| compound | space group | system | theory | result |
|---|---|---|---|---|
| ScHfSb | P4/nmm, No. 129 | In_Sb, 1 out of 8 | vdW-DF-C09 | density of states within about 0.4 eV of the Fermi level 0.787 states/eV per atom |
| Zr₈C₄O | P4̄m2, No. 115 | Zrᵢ⁰, 26-atom supercell, elemental reference states | SevenNet-l3i5 (machine-learned potential) | defect formation energy 5.5 eV |